Calculated properties

At the ωB97M-V/SMD//B3LYP-D4 level, the aqueous Sn–O cleavage intermediate of Sn(OH)-OSnOH (cluster model for SnO) with HCl as the attacking reagent (3 further explicit waters, etchant at 1 mol/L, its parts already together, a path on which the metal first binds the new group; at this point: with the bond whole and a new group other than water on the metal) shows a Sn–O(leaving group) Wiberg bond index of 0.46, a charge of the central Sn in Knizia's intrinsic atomic orbital scheme of 1.03 e, a q_IAO(leaving O) of -0.86 e and a Wiberg bond index (WBI) for the new Sn-Cl bond of 0.61.
At the ωB97M-V/SMD//B3LYP-D4 level, the transition state in the aqueous cleavage of the Sn-O bond of Sn(OH)3-OSn(OH)3 (a cluster model of SnO2) by acid hydrolysis with H3O⁺ (6 further explicit waters, etchant at 1 mol/L, hydrolysis; at this point: Sn-O breaks and 2 H transfers) shows a Sn–O(leaving group) Wiberg bond index of 0.20, a charge of the central Sn in Knizia's intrinsic atomic orbital scheme of 1.96 e and a q_IAO(leaving O) of -0.75 e.